Simulation summary

## ordered Hf0.75Zr0.25C (space group Pm-3m), neutral vacancy on the C sublattice (next to 6 Hf), 64-atom cell
HSE06 results
remark: doubtful: the k-mesh, or the interpolation on it, may be too coarse
average DOS within approximately ±0.4 eV of the Fermi level: 0.099 states/eV per atom

## Nb3WSeTe7 (space group Cm)
HSE06 results
average DOS within approximately ±0.4 eV of the Fermi level: 0.511 states/eV per atom

## NbW3S2Se6 (space group Imm2), neutral Se vacancy (site 1 of 3), 24-atom cell
HSE06+D3(BJ) results
average DOS within approximately ±0.4 eV of the Fermi level: 0.131 states/eV per atom

## RuO2 (space group C2/m), Cl incorporated on the O sublattice (site 1 of 3), 1 in 24
r²SCAN results
average DOS within approximately ±0.4 eV of the Fermi level: 0.556 states/eV per atom

## Co2USi2 (space group Fmmm), neutral vacancy on the Co sublattice, 30-atom cell
PBEsol results
average DOS within approximately ±0.4 eV of the Fermi level: 1.578 states/eV per atom
spin polarisation near the Fermi level: 2.69 %
total spin moment per cell: 1.412 Bohr magnetons
maximum spin magnetic moment on a single atom: 1.243 Bohr magnetons

## In4Ba9N (space group P-1), Bi incorporated on the In sublattice, 1 in 8
TM results
average DOS within approximately ±0.4 eV of the Fermi level: 0.964 states/eV per atom

## A15 Mo3Ge, Ni incorporated on the Ge sublattice, 1 in 8
r²SCAN results
average DOS within approximately ±0.4 eV of the Fermi level: 0.489 states/eV per atom

## Ru8Ir (space group C2/m)
vdW-DF2 results
average DOS within approximately ±0.4 eV of the Fermi level: 1.071 states/eV per atom

## V3Ru (space group Fm-3m), neutral Ru vacancy, 32-atom cell
LDA results
average DOS within approximately ±0.4 eV of the Fermi level: 0.937 states/eV per atom

## Ag6YMg5 (space group P2/m)
BEEF-vdW results
average DOS within approximately ±0.4 eV of the Fermi level: 0.367 states/eV per atom

## PdHfGe (space group Cmc21)
HSE06 results
average DOS within approximately ±0.4 eV of the Fermi level: 0.197 states/eV per atom

## AlMg7 (space group I4/mmm), neutral vacancy on the Mg sublattice (next to 12 Mg), 40-atom cell
PBEsol results
average DOS within approximately ±0.4 eV of the Fermi level: 0.456 states/eV per atom

## YRh3Cu2 (space group P6/mmm)
PBEsol results
average DOS within approximately ±0.4 eV of the Fermi level: 0.936 states/eV per atom

## Ag2IrF6 (space group P-31m), neutral Ag vacancy, 27-atom cell
r2SCAN+rVV10 results
average DOS within approximately ±0.4 eV of the Fermi level: 0.365 states/eV per atom
spin polarisation near the Fermi level: -78.54 %
total spin moment per cell: 4 Bohr magnetons
maximum spin magnetic moment on a single atom: 0.708 Bohr magnetons

## GaAlNi2Zr8 (space group P422)
HSE06 results
average DOS within approximately ±0.4 eV of the Fermi level: 0.924 states/eV per atom
Γ-point frequency of the computational cell's topmost phonon branch: 327.7 cm-1
mixing energy relative to Zr4NiAl and Zr4NiGa in the P4/mcc structure: -0.976 meV atom⁻¹

## ordered Sn0.5Ge0.4375Si0.0625 (space group P3m1)
r2SCAN+SOC results
remark: doubtful
average DOS within approximately ±0.4 eV of the Fermi level: 0.121 states/eV per atom

## Zn6Au3Ca2 (space group P31m), neutral Ca on the Zn site (8-fold site), 33-atom cell
HISS results
average DOS within approximately ±0.4 eV of the Fermi level: 0.329 states/eV per atom

## Ta5Zr3C8 (space group Cm)
PBEsol results
average DOS within approximately ±0.4 eV of the Fermi level: 0.277 states/eV per atom

## Al8Pt (space group I4/mmm)
PBEsol results
average DOS within approximately ±0.4 eV of the Fermi level: 0.381 states/eV per atom

## NiLi2O6I (space group R3)
PBEsol results
average DOS within approximately ±0.4 eV of the Fermi level: 0.291 states/eV per atom
spin polarisation near the Fermi level: 58.12 %
maximum spin magnetic moment on a single atom: 0.678 Bohr magnetons

## Co3Fe5B8 (space group Cm), Pd incorporated on the Co sublattice (site 1 of 2), 1 in 6
r²SCAN results
remark: doubtful
average DOS within approximately ±0.4 eV of the Fermi level: 0.536 states/eV per atom
spin polarisation near the Fermi level: -28.56 %
total spin moment per cell: 16.43 Bohr magnetons
maximum spin magnetic moment on a single atom: 2.230 Bohr magnetons

## Ti2VCN2 (space group I4/mmm), Mo substituting for V, 1 in 5
HLE17 results
average DOS within approximately ±0.4 eV of the Fermi level: 0.493 states/eV per atom

## Al4CoRh2 (space group P4/mmm), neutral Rh on the Co site, 28-atom cell
LDA results
average DOS within approximately ±0.4 eV of the Fermi level: 0.449 states/eV per atom

## Bi2Pd4Ba (space group P42/mnm), In incorporated on the Bi sublattice, 1 in 8
HSE06 results
average DOS within approximately ±0.4 eV of the Fermi level: 0.416 states/eV per atom